crystal & symmetry & case & theory & non-dissociative CH₄ adsorption energy with the r2SCAN functional [eV] \\
\hline
orthorhombic LiThCu₄(110) surface & #65 & - & r2SCAN & -0.18 \\
hexagonal ThIrIn(112̄1) surface & #189 & - & r2SCAN & -0.21 \\
orthorhombic Mo₁₆Ru₁₉Ir₁₈Zn₂₇(100) surface & #38 & - & r2SCAN & -0.06 \\
orthorhombic SmCoGe₂(001) surface & #63 & - & r2SCAN & -0.21 \\
BaPtGe & P213 & (210) surface & r2SCAN & -0.16 \\
triclinic TiTa₆V₁₂WS₃₈(001) surface & #1 & - & r2SCAN & -0.55 \\
tetragonal Ba₃Hf₅O₁₃(001) surface & #119 & - & r2SCAN & -0.31 \\
FeB-type TiSi(210) surface & #62 & - & r2SCAN & -0.16 \\